- AcCoSi (space group P2$_1$3): r²SCAN net spin moment 0.00 μ_B/atom